First-principles data

| Crystal | Space group | Case | Method | Remark | Result |
|---|---|---|---|---|---|
| Sr4Sn5GeO16 | Cm | - | r²SCAN | - | electronic permittivity by r2SCAN 3.41 |
| ordered Ga0.875Al0.125RhF6 | R-3 | - | r2SCAN0 | - | calculated band gap 5.4 eV |
| Cr5N6 | P63/mcm | F(i) | r²SCAN | with the framework broken | binding energy of one added F atom -1.28 eV |
| titanium(IV) carbonate (Ti(CO3)2) | P21/c | - | r2SCAN+rVV10 | with most of the surface rearranged | elongation of the equilibrium shape 1.12; flatness of the equilibrium shape 1.28; share of the equilibrium shape on its main form of face 22 %; mean surface energy of the equilibrium shape 0.83 J/m²; formation energy of a 5 nm particle -1.937 eV per atom; sphericity of the equilibrium shape 0.93 |
| Mg17HgAl11 | Cm | - | r²SCAN | - | shear modulus 26 GPa; Young's modulus 68 GPa |
| AgSbS | Pnma | - | HSE06 | - | volume 27 Å³/atom |
| Ca2Ga2GeO7 | P21 | - | r²SCAN | - | magnetic moment 0.0 μB/atom |
| Ti3SiC | Cmcm | - | r²SCAN | - | bulk modulus 174 GPa |
| VFeH | Pmma | - | r²SCAN | - | density 6.66 g/cm³; energy above competing phases 142 meV/atom; cohesive energy 3.96 eV/atom; states at Fermi level 0.46 per eV per atom |
| Na2BaTa2O7 | I4/mmm | - | r2SCAN+rVV10 | with most of the surface rearranged | share of the equilibrium shape on {001} 46 % |
| Ag2ZnSiSe4 | I-4 | - | DD-r2SCANH with spin-orbit coupling | - | excess of the least direct gap over the band gap by DD-r2SCANH 0.00 eV |
| η-Hf3N2 | R-3m | - | r2SCAN+rVV10 | - | elongation of the equilibrium shape 1.08; flatness of the equilibrium shape 1; share of the equilibrium shape on its main form of face 85 %; mean surface energy of the equilibrium shape 2.19 J/m²; formation energy of a 5 nm particle -1.414 eV per atom; sphericity of the equilibrium shape 0.85 |